Relaxed structures from a DFT study of interstitial H near the interface of Al2O3 on Si(001)

They can include metastable forms and reference structures, such as a clean host or a free molecule. Learned potentials proposed many of the starting structures, and made any amorphous part.

A periodic cell (Al54H5O93Si104, net moment 1 μB), relaxed in r2SCAN:
256
Lattice="10.8885 0 0 0 10.8885 0 0.0498 0.3116 31.9149" pbc="T T T"
O 1.317 4.254 0.078
O 3.999 7.073 0.105
Si 8.352 2.572 0.546
Si 5.084 5.909 0.52
Si 5.995 10.392 0.487
Si 0.135 5.339 0.552
Si 7.718 8.728 0.646
Si 10.671 0.431 0.685
Si 2.431 3.189 0.701
Si 3.018 8.242 0.716
Si 6.843 1.317 1.826
Si 1.345 6.968 1.812
Si 9.503 4.167 1.895
Si 4.064 4.307 1.927
Si 6.764 6.959 1.854
Si 9.467 9.684 1.88
Si 1.378 1.535 1.986
Si 4.287 9.67 1.996
Si 5.476 2.821 3.127
Si 2.815 0.146 3.234
Si 8.153 5.582 3.186
Si 0.005 8.315 3.184
Si 8.18 0.128 3.343
Si 10.846 2.855 3.335
Si 2.679 5.638 3.284
Si 5.51 8.264 3.38
Si 6.803 4.201 4.545
Si 4.128 1.531 4.595
Si 1.356 4.241 4.637
Si 9.527 6.951 4.567
Si 1.388 9.672 4.557
Si 9.522 1.494 4.691
Si 4.068 6.944 4.663
Si 6.854 9.637 4.708
Si 0.041 0.125 5.968
Si 5.463 0.153 5.989
Si 2.743 2.869 5.963
Si 8.149 2.882 5.984
Si 5.452 5.553 5.95
Si 10.884 5.607 5.971
Si 2.717 8.326 5.979
Si 8.218 8.279 6.018
Si 1.387 1.495 7.333
Si 4.101 4.219 7.329
Si 9.53 4.237 7.336
Si 6.817 6.913 7.334
Si 1.37 6.959 7.344
Si 4.086 9.675 7.341
Si 9.581 9.663 7.345
Si 6.817 1.512 7.362
Si 2.731 0.134 8.709
Si 8.21 0.14 8.694
Si 5.449 2.878 8.704
Si 10.896 2.857 8.685
Si 2.75 5.586 8.685
Si 8.183 5.583 8.713
Si 0.031 8.32 8.715
Si 5.458 8.299 8.686
Si 4.096 1.502 10.041
Si 1.377 4.224 10.033
Si 6.843 9.659 10.04
Si 9.55 1.499 10.089
Si 6.826 4.221 10.071
Si 4.113 6.932 10.069
Si 9.543 6.974 10.053
Si 1.374 9.669 10.097
Si 5.5 0.17 11.368
Si 2.721 2.842 11.388
Si 8.157 2.849 11.444
Si 0.021 5.608 11.374
Si 5.515 5.605 11.444
Si 2.741 8.286 11.425
Si 8.19 8.313 11.441
Si 10.898 0.133 11.478
Si 4.141 4.168 12.696
Si 9.52 4.283 12.715
Si 4.164 9.678 12.678
Si 1.385 1.512 12.814
Si 6.812 1.473 12.842
Si 1.361 6.926 12.787
Si 6.884 6.958 12.859
Si 9.502 9.672 12.857
Si 2.804 5.512 14.012
Si 10.826 2.935 14.064
Si 5.511 8.415 14.108
Si 2.836 10.982 14.067
Si 5.431 2.853 14.17
Si 8.254 5.564 14.236
Si 10.859 8.268 14.176
Si 8.134 0.139 14.284
Si 4.131 6.965 15.264
Si 1.427 4.184 15.371
Si 1.418 9.669 15.379
Si 9.484 1.651 15.528
Si 6.806 4.187 15.542
Si 4.087 1.461 15.564
Si 9.582 6.932 15.696
Si 6.75 9.672 15.727
Si 0.444 0.6 16.429
Si 2.149 2.276 16.577
Si 2.659 8.133 16.624
Si 5.667 5.896 16.652
Si 0.508 5.799 16.767
Si 7.941 2.725 17.047
Si 7.957 8.089 17.039
Si 5.581 0.424 17.104
O 1.561 7.012 17.177
O 6.835 6.89 17.303
O 6.956 1.378 17.517
H 4.865 5.358 17.768
O 3.596 8.717 17.792
H 0.131 0.313 17.857
O 2.207 2.352 18.24
O 0.429 5.029 18.213
O 8.508 8.746 18.404
O 8.278 3.351 18.474
O 5.186 0.37 18.743
Al 1.623 0.853 19.291
Al 1.08 3.627 19.251
O 1.519 10.028 19.276
Al 7.026 0.887 19.413
Al 3.748 8.273 19.453
O 8.789 0.613 19.604
O 2.525 4.675 19.577
O 5.451 7.629 19.587
O 0.352 2.055 19.681
Al 1.182 6.051 19.746
O 5.45 4.7 19.823
O 7.941 5.624 19.856
Al 8.656 9.639 19.936
Al 6.279 6.17 20.016
O 2.268 7.476 20.003
Al 7.631 3.786 20.145
O 10.71 7.209 20.088
O 6.589 2.296 20.322
O 6.915 10.168 20.326
Al 4.443 0.202 20.43
Al 0.876 8.783 20.352
O 2.9 1.049 20.518
Al 9.84 1.608 20.628
Al 3.928 4.432 20.564
O 0.314 4.68 20.586
Al 9.14 6.64 20.7
O 4.294 9.394 20.714
O 10.189 9.634 20.799
Al 6.039 8.706 20.981
O 8.101 8.116 21.089
O 9.081 3.141 21.159
O 4.153 3.041 21.622
O 6.122 6.636 21.772
O 5.237 0.734 21.934
O 10.634 0.938 22.04
O 3.428 5.501 21.993
Al 2.837 1.911 22.065
Al 5.866 2.504 22.067
O 6.944 4.065 22.054
Al 10.456 4.445 22.147
O 1.401 9.219 22.107
O 9.103 5.697 22.229
O 1.548 3.116 22.383
Al 10.666 10.042 22.512
Al 4.671 6.474 22.744
O 6.24 9.142 22.745
O 7.384 1.675 22.908
Al 8.233 8.452 22.889
Al 6.689 10.935 22.91
Al 8.345 3.124 22.969
Al 2.194 4.652 22.97
O 0.74 5.612 23.06
Al 7.245 5.582 23.096
O 10.022 8.31 23.177
O 8.378 10.226 23.249
O 2.205 0.895 23.339
O 4.003 7.97 23.262
O 10.09 3.174 23.443
Al 2.45 8.781 23.407
Al 0.451 1.814 23.509
O 5.308 2.737 23.963
O 5.509 5.576 23.977
Al 0.041 7 23.952
O 7.68 7.154 23.953
O 10.78 10.826 24.241
O 7.977 4.354 24.308
Al 5.007 9.182 24.277
O 3.011 4.143 24.425
O 5.76 10.833 24.506
O 1.488 7.854 24.574
Al 4.771 4.213 24.701
O 3.229 9.762 24.73
Al 9.165 10.494 24.834
Al 2.177 0.456 25.095
Al 5.105 1.431 25.09
O 1.067 2.067 25.296
O 10.277 6.17 25.363
Al 8.899 5.066 25.593
Al 7.43 7.685 25.641
O 5.74 8.291 25.639
O 3.478 1.59 25.709
O 8.583 9.055 25.695
Al 2.337 3.175 25.856
O 8.593 0.621 26.183
Al 2.035 8.456 26.193
O 7.742 6.101 26.436
O 1.469 10.238 26.442
O 4.507 4.345 26.48
O 5.913 2.032 26.557
O 1.865 4.92 26.556
O 3.499 7.44 26.745
O 9.9 4.238 26.822
Al 0.301 5.763 26.928
Al 3.409 5.709 27.056
Al 7.39 1.383 27.173
O 0.837 7.538 27.184
Al 5.208 8.111 27.402
Al 8.258 9.762 27.357
O 2.75 2.898 27.746
Al 4.751 2.867 27.668
O 7.283 8.297 27.674
Al 0.443 10.879 27.748
Al 9.712 2.992 28.006
O 9.967 9.742 27.954
O 8.002 2.654 28.178
Al 7.643 6.596 28.159
O 7.079 10.895 28.205
O 10.669 1.544 28.347
O 5.684 6.551 28.25
O 4.698 9.433 28.349
O 9.474 6.887 28.499
Al 10.668 8.147 28.476
O 0.55 5.243 28.701
O 4.465 1.355 28.763
O 3.345 5.292 28.84
O 5.63 3.788 28.936
Al 1.939 4.205 28.879
O 1.826 10.952 28.947
Al 2.739 1.549 28.964
Al 5.48 10.746 29.1
O 7.987 5.234 29.282
Al 5.031 5.41 29.403
Al 7.309 3.648 29.516
Al 9.833 5.426 29.619
O 9.945 3.53 29.695
O 1.711 2.711 29.938
O 0.57 8.593 29.892
Al 10.892 2.097 30.201
Al 1.408 9.953 30.383
O 5.729 10.86 30.822
O 0.402 0.442 31.039
O 5.547 5.575 31.021
O 7.551 3.161 31.135
O 10.222 6.066 31.178
H 8.187 8.655 31.179
H 5.19 2.312 31.301
H 4.552 2.621 31.546
O 2.626 9.618 31.506
O 9.782 1.991 31.891

A periodic cell (Al54H5O93Si104, charge +1), relaxed in r2SCAN:
256
Lattice="10.8885 0 0 0 10.8885 0 0.0498 0.3116 31.9149" pbc="T T T"
O 3.974 7.085 0.096
O 1.291 4.255 0.196
Si 8.318 2.577 0.537
Si 5.092 5.957 0.482
Si 5.992 10.392 0.482
Si 10.613 0.43 0.649
Si 0.071 5.376 0.58
Si 7.71 8.723 0.623
Si 2.996 8.253 0.717
Si 2.288 3.303 1.038
Si 6.835 1.309 1.826
Si 1.325 6.979 1.813
Si 9.459 4.167 1.9
Si 4.145 4.307 1.909
Si 6.761 6.965 1.852
Si 9.456 9.669 1.87
Si 1.321 1.454 2.025
Si 4.285 9.662 1.993
Si 5.484 2.789 3.152
Si 8.128 5.581 3.199
Si 10.877 8.313 3.195
Si 2.819 0.117 3.258
Si 8.168 0.11 3.337
Si 10.813 2.872 3.347
Si 2.643 5.612 3.264
Si 5.5 8.257 3.378
Si 4.113 1.52 4.611
Si 6.796 4.19 4.561
Si 4.072 6.911 4.647
Si 9.51 6.946 4.573
Si 1.376 9.653 4.571
Si 9.512 1.465 4.692
Si 1.341 4.229 4.652
Si 6.846 9.624 4.711
Si 0.035 0.11 5.979
Si 5.456 0.139 5.993
Si 2.731 2.858 5.976
Si 8.148 2.868 5.986
Si 5.443 5.534 5.962
Si 10.869 5.603 5.979
Si 2.707 8.29 5.97
Si 8.206 8.27 6.027
Si 1.376 1.482 7.342
Si 4.089 4.207 7.34
Si 9.523 4.223 7.341
Si 6.808 6.901 7.34
Si 4.08 9.649 7.333
Si 6.811 1.496 7.365
Si 1.36 6.944 7.352
Si 9.571 9.65 7.353
Si 2.724 0.112 8.704
Si 8.202 0.128 8.701
Si 10.887 2.845 8.693
Si 5.443 2.864 8.706
Si 2.739 5.573 8.694
Si 8.174 5.569 8.716
Si 0.023 8.309 8.72
Si 5.45 8.284 8.691
Si 4.089 1.484 10.038
Si 1.368 4.211 10.04
Si 6.835 9.646 10.045
Si 9.541 1.487 10.095
Si 6.818 4.207 10.074
Si 4.104 6.92 10.074
Si 9.535 6.96 10.055
Si 1.367 9.656 10.1
Si 5.493 0.157 11.371
Si 2.715 2.825 11.387
Si 8.149 2.838 11.448
Si 5.508 5.593 11.447
Si 10.901 5.596 11.379
Si 2.733 8.274 11.429
Si 8.183 8.301 11.443
Si 10.891 0.121 11.482
Si 4.134 4.154 12.694
Si 9.512 4.272 12.718
Si 4.156 9.666 12.68
Si 1.379 1.5 12.816
Si 6.805 1.461 12.844
Si 1.353 6.914 12.791
Si 6.878 6.947 12.861
Si 9.495 9.66 12.858
Si 2.798 5.499 14.011
Si 10.821 2.924 14.063
Si 5.505 8.405 14.109
Si 2.83 10.971 14.069
Si 5.423 2.842 14.17
Si 8.248 5.554 14.238
Si 10.852 8.258 14.178
Si 8.128 11.016 14.284
Si 4.125 6.954 15.261
Si 1.421 4.173 15.371
Si 1.41 9.659 15.38
Si 9.478 1.641 15.526
Si 6.798 4.178 15.541
Si 4.081 1.45 15.564
Si 9.576 6.921 15.698
Si 6.744 9.662 15.727
Si 0.435 0.59 16.431
Si 2.143 2.266 16.576
Si 2.654 8.124 16.622
Si 5.659 5.887 16.652
Si 0.503 5.789 16.769
Si 7.937 2.718 17.043
Si 7.951 8.08 17.039
Si 5.578 0.416 17.103
O 1.556 7.004 17.174
O 6.83 6.88 17.3
O 6.954 1.371 17.511
H 4.855 5.349 17.765
O 3.597 8.708 17.784
H 0.118 0.302 17.857
O 2.208 2.344 18.236
O 0.425 5.019 18.213
O 8.504 8.742 18.4
O 8.275 3.348 18.467
O 5.186 0.364 18.739
Al 1.085 3.621 19.25
Al 1.626 0.848 19.291
O 1.524 10.023 19.266
Al 7.028 0.886 19.41
Al 3.75 8.271 19.447
O 8.791 0.613 19.597
O 2.531 4.673 19.566
O 5.455 7.63 19.578
O 0.356 2.05 19.681
Al 1.187 6.047 19.744
O 5.456 4.699 19.817
O 7.944 5.624 19.848
Al 8.659 9.64 19.93
Al 6.282 6.171 20.006
O 2.271 7.472 19.998
Al 7.629 3.787 20.138
O 10.713 7.204 20.082
O 6.591 2.295 20.317
Al 0.879 8.779 20.344
O 6.917 10.17 20.326
Al 4.445 11.086 20.427
O 2.903 1.044 20.516
Al 9.84 1.607 20.624
Al 3.932 4.431 20.556
O 0.328 4.674 20.589
Al 9.14 6.642 20.691
O 4.297 9.39 20.712
O 10.194 9.634 20.793
Al 6.042 8.704 20.975
O 8.103 8.118 21.081
O 9.082 3.143 21.153
O 4.155 3.041 21.614
O 6.124 6.638 21.764
O 5.235 0.735 21.932
O 10.631 0.938 22.04
O 6.945 4.066 22.049
O 3.43 5.498 21.99
Al 2.848 1.905 22.062
Al 5.867 2.506 22.059
Al 10.451 4.449 22.141
O 1.405 9.216 22.099
O 9.103 5.702 22.222
O 1.559 3.108 22.395
Al 10.674 10.041 22.504
Al 4.673 6.476 22.734
O 6.244 9.142 22.741
O 7.381 1.677 22.909
Al 8.236 8.456 22.879
Al 6.691 10.936 22.904
Al 8.345 3.125 22.963
Al 2.194 4.653 22.966
O 0.739 5.611 23.055
Al 7.247 5.585 23.085
O 10.023 8.314 23.171
O 2.21 0.886 23.333
O 4.006 7.971 23.257
O 8.378 10.227 23.252
O 10.092 3.178 23.438
Al 2.453 8.778 23.399
Al 0.457 1.82 23.498
Al 0.043 7.003 23.94
O 7.686 7.157 23.945
O 5.3 2.745 23.955
O 5.511 5.586 23.973
O 10.793 10.818 24.241
O 7.978 4.359 24.303
Al 5.01 9.182 24.268
O 3.002 4.171 24.443
O 5.758 10.833 24.499
O 1.49 7.85 24.568
Al 4.772 4.223 24.693
O 3.224 9.752 24.737
Al 9.176 10.488 24.829
Al 2.174 0.45 25.083
Al 5.104 1.434 25.075
O 1.065 2.064 25.293
O 10.287 6.173 25.359
Al 8.902 5.077 25.58
Al 7.436 7.691 25.626
O 5.75 8.301 25.637
O 3.478 1.589 25.695
O 8.599 9.051 25.7
Al 2.346 3.158 25.845
O 8.602 0.614 26.187
Al 2.045 8.466 26.178
O 7.752 6.115 26.431
O 1.477 10.245 26.447
O 5.915 2.029 26.547
O 4.521 4.35 26.477
O 1.868 4.896 26.62
O 3.506 7.448 26.735
O 9.896 4.254 26.823
Al 0.297 5.779 26.925
Al 3.432 5.72 27.042
Al 7.392 1.383 27.162
O 0.844 7.548 27.183
Al 5.219 8.124 27.395
Al 8.269 9.77 27.353
O 2.77 2.88 27.737
Al 4.759 2.867 27.655
O 7.282 8.313 27.684
Al 0.451 10.902 27.734
Al 9.702 3.005 27.997
O 9.979 9.763 27.962
Al 7.645 6.611 28.15
O 7.997 2.654 28.175
O 5.689 6.555 28.235
O 7.087 10.903 28.209
O 10.689 1.575 28.336
O 4.703 9.429 28.367
O 9.469 6.909 28.508
Al 10.674 8.162 28.472
O 0.534 5.26 28.707
O 4.482 1.36 28.766
Al 1.939 4.225 28.781
O 3.351 5.305 28.826
O 5.623 3.786 28.943
Al 2.758 1.568 28.985
O 1.826 10.979 28.957
Al 5.491 10.752 29.089
O 7.981 5.24 29.275
Al 5.033 5.415 29.378
Al 7.306 3.651 29.507
Al 9.823 5.438 29.604
O 9.928 3.537 29.698
O 1.73 2.765 29.942
O 0.563 8.6 29.903
Al 10.919 2.127 30.163
Al 1.399 9.967 30.371
O 5.713 10.891 30.826
O 0.395 0.474 31.029
O 5.541 5.596 31.004
O 7.502 3.177 31.143
O 10.209 6.064 31.176
H 8.177 8.644 31.159
H 4.001 1.347 31.284
O 2.587 9.639 31.531
H 3.349 1.583 31.576
O 9.746 2 31.895

A periodic cell (Al54H5O93Si104, charge -1), relaxed in r2SCAN:
256
Lattice="10.8885 0 0 0 10.8885 0 0.0498 0.3116 31.9149" pbc="T T T"
O 1.444 4.264 0.105
O 3.973 7.05 0.156
Si 8.344 2.553 0.546
Si 5.08 5.905 0.549
Si 6.012 10.383 0.49
Si 10.7 0.421 0.602
Si 0.217 5.288 0.566
Si 2.563 3.188 0.685
Si 7.744 8.722 0.658
Si 2.958 8.167 0.813
Si 6.853 1.302 1.843
Si 1.433 1.517 1.91
Si 9.539 4.134 1.88
Si 1.353 6.882 1.923
Si 6.79 6.947 1.854
Si 9.518 9.677 1.857
Si 4.103 4.31 2.002
Si 4.296 9.639 1.984
Si 2.834 0.132 3.212
Si 5.51 2.805 3.16
Si 8.191 5.562 3.173
Si 0.016 8.299 3.204
Si 8.217 0.104 3.332
Si 0.014 2.82 3.299
Si 2.712 5.596 3.368
Si 5.533 8.252 3.376
Si 4.142 1.505 4.597
Si 6.849 4.187 4.553
Si 9.539 6.934 4.577
Si 1.417 9.659 4.555
Si 9.569 1.475 4.67
Si 1.372 4.19 4.666
Si 4.108 6.936 4.688
Si 6.884 9.619 4.703
Si 0.069 0.106 5.967
Si 5.487 0.133 5.985
Si 2.765 2.832 5.984
Si 8.196 2.862 5.977
Si 5.49 5.536 5.96
Si 0.014 5.584 5.975
Si 2.745 8.318 5.986
Si 8.233 8.259 6.026
Si 1.407 1.467 7.349
Si 4.126 4.2 7.33
Si 9.555 4.22 7.345
Si 1.393 6.942 7.34
Si 6.84 6.897 7.349
Si 9.604 9.645 7.343
Si 4.112 9.661 7.348
Si 6.847 1.495 7.351
Si 2.754 0.113 8.72
Si 8.232 0.123 8.691
Si 0.03 2.84 8.693
Si 5.477 2.86 8.699
Si 2.773 5.57 8.683
Si 8.206 5.564 8.721
Si 0.053 8.302 8.713
Si 5.478 8.283 8.694
Si 4.12 1.489 10.041
Si 1.4 4.211 10.035
Si 6.863 9.645 10.042
Si 9.566 1.484 10.09
Si 6.845 4.204 10.073
Si 4.129 6.917 10.072
Si 9.565 6.959 10.056
Si 1.393 9.649 10.1
Si 5.519 0.156 11.37
Si 2.744 2.829 11.389
Si 8.172 2.833 11.446
Si 0.042 5.593 11.376
Si 5.532 5.589 11.445
Si 2.758 8.27 11.429
Si 8.209 8.299 11.441
Si 0.025 0.117 11.477
Si 4.161 4.155 12.699
Si 9.535 4.27 12.712
Si 4.179 9.667 12.68
Si 1.4 1.5 12.81
Si 6.826 1.46 12.846
Si 1.378 6.911 12.79
Si 6.899 6.945 12.858
Si 9.516 9.662 12.856
Si 2.821 5.498 14.012
Si 10.837 2.92 14.06
Si 5.526 8.404 14.109
Si 2.851 10.976 14.066
Si 5.446 2.84 14.178
Si 8.267 5.55 14.232
Si 10.874 8.26 14.17
Si 8.143 11.013 14.286
Si 4.146 6.953 15.264
Si 1.436 4.173 15.363
Si 1.431 9.661 15.374
Si 9.491 1.638 15.527
Si 6.825 4.174 15.548
Si 4.089 1.457 15.572
Si 9.588 6.928 15.683
Si 6.753 9.667 15.732
Si 0.451 0.589 16.424
Si 2.148 2.272 16.584
Si 2.672 8.126 16.616
Si 0.513 5.797 16.744
Si 5.68 5.883 16.651
Si 7.965 8.082 17.031
Si 5.576 0.421 17.116
Si 7.953 2.707 17.058
O 1.567 7.007 17.153
O 6.847 6.882 17.292
O 6.953 1.37 17.525
H 0.128 0.296 17.848
H 4.883 5.337 17.766
O 3.6 8.704 17.792
O 2.189 2.354 18.244
O 0.422 5.029 18.182
O 8.522 8.738 18.389
O 8.31 3.333 18.479
O 5.168 0.374 18.751
Al 1.601 0.852 19.287
Al 1.018 3.634 19.255
O 1.508 10.026 19.262
Al 7.01 0.869 19.433
Al 3.743 8.253 19.453
O 8.771 0.595 19.607
O 2.459 4.668 19.62
O 5.444 7.61 19.59
O 0.321 2.046 19.667
Al 1.148 6.054 19.749
O 5.374 4.715 19.819
O 7.924 5.593 19.866
Al 8.647 9.608 19.936
Al 6.26 6.141 20.039
O 2.252 7.47 19.994
O 10.693 7.222 20.082
Al 7.67 3.759 20.164
O 6.586 2.303 20.31
O 6.909 10.131 20.301
Al 4.404 0.201 20.442
Al 0.865 8.788 20.352
O 2.858 1.043 20.532
O 0.188 4.708 20.531
Al 9.828 1.574 20.636
Al 3.879 4.429 20.587
Al 9.151 6.585 20.718
O 4.279 9.387 20.705
O 10.181 9.637 20.79
Al 6.026 8.69 20.978
O 8.108 8.082 21.086
O 9.086 3.105 21.18
O 4.117 3.02 21.619
O 6.119 6.628 21.78
O 5.257 0.722 21.904
O 10.637 0.927 22.038
Al 2.732 1.963 22.047
O 6.939 4.058 22.043
O 3.424 5.501 22.015
Al 5.846 2.503 22.067
O 1.385 9.225 22.107
Al 10.509 4.386 22.162
O 1.49 3.222 22.288
O 9.109 5.651 22.25
Al 10.629 10.032 22.512
O 6.229 9.135 22.735
Al 4.674 6.464 22.758
O 7.381 1.671 22.902
Al 8.22 8.431 22.889
Al 6.687 10.931 22.891
Al 8.34 3.12 22.981
Al 2.196 4.669 23.005
O 0.745 5.629 23.038
Al 7.239 5.567 23.104
O 10.011 8.301 23.171
O 8.375 10.216 23.188
O 2.124 0.977 23.349
O 3.998 7.954 23.256
Al 2.453 8.777 23.394
O 10.083 3.139 23.48
Al 0.369 1.729 23.604
O 5.299 2.738 23.937
Al 10.923 6.997 23.944
O 5.502 5.554 23.98
O 7.661 7.142 23.963
O 10.701 10.851 24.234
O 7.953 4.341 24.314
Al 4.999 9.197 24.257
O 2.986 4.096 24.444
O 5.792 10.837 24.496
O 1.492 7.85 24.562
O 3.265 9.839 24.599
Al 4.756 4.198 24.715
Al 9.085 10.525 24.81
Al 2.217 0.444 25.096
Al 5.125 1.436 25.079
O 10.267 6.137 25.328
O 1.053 2.015 25.376
Al 8.867 5.075 25.59
O 5.692 8.29 25.633
O 8.514 9.084 25.647
O 3.494 1.58 25.684
Al 7.388 7.694 25.657
Al 2.35 3.114 25.925
O 8.535 0.669 26.131
Al 1.953 8.404 26.224
O 1.446 10.175 26.351
O 5.91 2.086 26.523
O 4.513 4.382 26.479
O 7.748 6.123 26.462
O 1.856 4.878 26.586
O 9.863 4.242 26.807
O 3.452 7.449 26.753
Al 0.277 5.715 26.905
Al 3.399 5.711 27.065
O 0.749 7.481 27.146
Al 7.36 1.411 27.169
Al 8.236 9.779 27.33
Al 5.18 8.131 27.415
O 7.258 8.312 27.637
Al 4.74 2.872 27.694
Al 0.431 10.912 27.674
O 2.826 2.89 27.795
O 9.943 9.756 27.866
Al 9.646 3.018 28.01
O 7.937 2.69 28.18
Al 7.635 6.634 28.194
O 7.081 10.904 28.183
O 10.554 1.547 28.303
O 5.668 6.585 28.278
O 4.701 9.439 28.393
Al 10.675 8.199 28.47
O 9.431 6.986 28.632
O 4.569 1.383 28.739
O 0.498 5.237 28.673
Al 1.918 4.197 28.813
O 3.309 5.333 28.843
O 1.806 11.068 28.751
O 5.605 3.832 28.958
Al 5.495 10.774 29.108
Al 2.847 1.508 29.259
O 7.975 5.259 29.303
Al 4.99 5.438 29.418
Al 7.28 3.675 29.543
Al 9.827 5.45 29.642
O 9.87 3.541 29.703
O 0.789 8.783 29.672
O 1.609 2.792 29.891
Al 10.867 2.095 30.108
Al 1.624 10.137 30.296
H 3.012 0.704 30.694
O 5.802 10.861 30.827
O 0.377 0.47 30.95
O 5.516 5.579 31.042
O 7.502 3.185 31.172
O 10.321 6.055 31.195
H 8.198 8.643 31.188
H 3.446 2.963 31.497
O 2.339 9.481 31.706
O 9.744 1.964 31.895
